DFT results

At the DFT-HSE06 level, neutral V_K (site 2 of 2) in K₂SnHfSe₄ (P2/m) (32-atom cell, chemical potentials of the pure elements) (remark: doubtful: it includes the strain energy of another functional's geometry) shows a defect formation energy of 1.82 eV.

According to DFT-r2SCAN, LuAgTe₂ (P3̄m1) has a computed direct band gap of 1.648 eV.

According to r2SCAN+SOC, Ce₂Ru₂Al (Cmce) (remark: doubtful: it includes the strain energy of another functional's geometry) has a formation energy from the elements of -0.53 eV per atom.

At the DFT-r2SCAN level, Hf₂Rh₂Au (P4/mbm) shows a lattice parameter along the a axis of 7.416 Å, a c of 3.203 Å, a mass per unit volume of 14.32 g/cm^3, a ⟨d_NN⟩ of 2.688 Å and a minimum interatomic distance of 2.639 Å.

According to TASK, Ta_Nb in niobium(III) oxide (C2/c) (12.5% Ta substitution) has a D(E) averaged from about 0.4 eV below to about 0.4 eV above E_F of 0.220 states/eV per atom.

According to PBEsol+SOC, neutral V_Zr in Ba₂ZrGeO₆ (Fm3̄m) (calculated in a cell of 40 atoms) (remark: doubtful: the moment doesn't fit the electron count, so bands are partly filled on this k-mesh) has a net μ_spin per cell of 3.332 μB, a maximum local spin moment of 0.263 μB and a max. abs. orbital moment on a single atom of 0.009 μB.

According to TM, Mg₃SiGe (Pmc2₁) has a D(E) averaged from about 0.4 eV below to about 0.4 eV above E_F of 0.286 states/eV per atom and a ΔH_mix relative to Mg₃Si₂ (P4/mbm) and Mg₃Ge₂ (P4/mbm) of -0.105 meV atom⁻¹.

According to WC, Tl substituting for Cd (site 1 of 4) in Cd4Zn3Te7 (R3m) (1 in 12) (remark: doubtful) has a net μ_spin per cell of 0.162 μB and a maximum local spin moment of 0.021 μB.

According to BEEF-vdW, In_Pb in Ca₅Pb₃ (P6₃/mcm) (substitution level 1/12) has a D(E) averaged from about 0.4 eV below to about 0.4 eV above E_F of 0.663 states/eV per atom.

At the DSH level, neutral V_Cl in TlCdSbCl₆ (P312) (calculated in a cell of 27 atoms) shows a computed highest occupied to lowest unoccupied eigenvalue gap of 2.951 eV, a net μ_spin per cell of 1 μB and a maximum local spin moment of 0.614 μB.

At the DFT-PBEsol level, inverse perovskite La₃InN shows a D(E) averaged from about 0.4 eV below to about 0.4 eV above E_F of 0.572 states/eV per atom.

According to DFT-r2SCAN, neutral V_Ir (site 3 of 4) in Nb₂CrIr₉ (P4/mmm) (calculated in a cell of 48 atoms) has a D(E) averaged from about 0.4 eV below to about 0.4 eV above E_F of 0.642 states/eV per atom, a spin polarisation near the Fermi level of 26.77 %, a net μ_spin per cell of 6.345 μB and a maximum local spin moment of 2.522 μB.

According to DFT (LDA), Sc₆NiZn₅(010) surface (Cmmm) (6.9 Å thick film) (remark: doubtful: it includes the strain energy of another functional's geometry) has a surface energy of 1.79 J m⁻².

According to PET-MAD-S 1.6 (machine-learned potential), Pd3Au3Cu2 (Immm) (remark: without LO-TO splitting) has a highest phonon wavenumber at q = 0 (without LO–TO splitting) of 201 cm^-1.

According to DFT-r2SCAN, Cu₂GeSSe₂(010) surface (Imm2) (11.5 Å thick film) has a WF of 4.95 eV.

At the DFT-r2SCAN level, ZrTi₂Co₃Cu₆ (Fmmm) shows a mass per unit volume of 8.286 g/cm^3, a ⟨d_NN⟩ of 2.420 Å, a lattice parameter along the a axis of 4.946 Å, a b of 8.132 Å, a c of 14.85 Å and a mean bond length at the Zr site for 12-fold coordination of 2.642 Å.